DFT results

Al3Zr (I4/mmm), D023 structure
functional: PBEsol + defect scattering theory
remark: not checked against measurements
residual resistivity per at.% of excess Zr (dilute limit, with Zr on Al's site as the compensating defect, at the 4e Al site): 28.6 μΩ cm